Simulation summary

According to hybrid DFT (HSE06), CsZnAgS2 (Cmme) has an onset of the high-absorption region (α ≥ 10/μm) of 4.020 eV, a reflectance at 589 nm of 13.66 %, an optical constant n at 589 nm of 2.172, an absorption index k at 589 nm of 0.000, an optical constant n at 193 nm of 2.156 and an absorption index k at 193 nm of 1.469.
At the HISS+SOC level, monoclinic H$_3$HgP (P2$_1$/m) shows an onset of the high-absorption region (α ≥ 10/μm) of 2.668 eV, a reflectance at 589 nm of 19.18 %, an optical constant n at 589 nm of 2.558, an absorption index k at 589 nm of 0.000, an optical constant n at 193 nm of 1.346 and an absorption index k at 193 nm of 0.929.